Calculated properties

Task: estimate the DD-r²SCANH result for tetragonal Li4UO5 [I4/m] (+1.5% biaxial strain in the (001) plane).
Answer: calculated band gap 5.01 eV

Task: estimate the HSE06+D3(BJ) result for orthorhombic C2N2O [Pbca].
Answer: calculated band gap 6.77 eV

Task: estimate the DSH result for triclinic Pb4Cd2O4BrCl3 [P1].
Answer: calculated band gap 4.05 eV

Q: What does HSE give for LuGa3 [I4/mmm]?
A: The calculated band gap is 0.00 eV.
Measurements on LuGa3 (Pm-3m) find a band gap of 0 eV (a metal, no gap).